DFT results

We ran r²SCAN+U on LiMg14MnO16 (space group Pmmm) and found that its field gradient Vzz (Li) is 0.25 ×10²¹ V/m², its field gradient's asymmetry (Li) is 0.37, its quadrupole coupling size (Li) is 0.237 MHz, its highest NQR line (Li) is 0.121 MHz, its field gradient Vzz (Mn) is 3.53 ×10²¹ V/m² and its field gradient's asymmetry (Mn) is 0.34.
When TiCr2Sr3O9 (space group C2) is calculated with r²SCAN+U, the gap slope with pressure is 0.0 meV/GPa, the calculated gap slope with log volume is -0.01 eV, the calculated least direct gap slope with log volume is -0.07 eV, the log moment slope with log volume is 0.52 and the hydrostatic bulk modulus is 186 GPa.
We ran DFT (r2SCAN) on Bi3Rh2Mg8 (space group Cmmm) and found that its states at the Fermi level per eV per atom of its element (Rh 4d) is 0.23, its states at the Fermi level per eV per atom of its element (Bi 6s) is 0.016 and its states at the Fermi level per eV per atom of its element (Bi 6p) is 0.62.
When GaW5Ta6 (space group Immm) is calculated with DFT (r2SCAN), the bulk modulus is 243 GPa.
We ran DFT (r2SCAN) on Sn3CrV12 (space group Pmmm) and found that its mean Bader charge (V) is 0.36 e, its mean Bader charge (Cr) is -0.65 e and its mean Bader charge (Sn) is -1.23 e.
When Cs2SrPu3O12 (space group P-1) is calculated with r²SCAN+U, the magnetisation is 0.074 T.
When IrH2F6 (space group P21/c) is calculated with r²SCAN+rVV10 shifted to the HSE06 gap, the refractive index at long wavelengths is 1.66, the electronic permittivity is 2.76, the refractive index at 589 nm is 1.75, the birefringence at long wavelengths is 0.201, the birefringence at 589 nm is 0.263 and the onset of direct absorption at 1 per μm is 2.26 eV.
We ran r²SCAN+rVV10 on RbTlSe2H2 (space group I4/m) and found that its distance to the next valence band is 0.17 eV.
When W13Mn3 (space group Amm2) is calculated with DFT (r2SCAN), the mean Bader basin volume (W) is 16.2 Å³ and the mean Bader basin volume (Mn) is 11.9 Å³.
When FeSn2F6 (space group P-1) is calculated with r²SCAN+U+rVV10, the energy above hull is 85 meV/atom, the density is 5.16 g/cm³ and the formation energy with spin-orbit coupling is -2.370 eV/atom.
We ran DFT (r2SCAN) on CaPdSb (space group Pnma) and found that its nearest neighbours (Pd–Sb) is 2.70 Å and its nearest neighbours (Ca–Pd) is 3.17 Å.
We ran r²SCAN+rVV10 on C14H34B18CoOS4 (space group P1) and found that its electron density of states mass is 5.0 m_e, its effective density of conduction states at 300 K is 2.8e+20 per cm³, its distance to the next conduction band of its spin is 1.48 eV, its distance to the conduction bottom of the other spin is 1.57 eV, its hole mass is 5.1 m_e and its hole density of states mass is 4.4 m_e.